Calculated properties

Formula  Symmetry  Method  Result
Cu3Cr4S8  R3m  r²SCAN  Cu magnetic moment -0.10 μ_B
ZrFeZn  Imma  r²SCAN  Zr magnetic moment -0.64 μ_B; Fe magnetic moment 2.61 μ_B; Zn magnetic moment -0.04 μ_B
Eu2AsBr  R-3m  r2SCAN+rVV10  Eu magnetic moment 6.82 μ_B; As magnetic moment -0.11 μ_B
Cs4UBr7  C2/m  r2SCAN+U  U magnetic moment 2.76 μ_B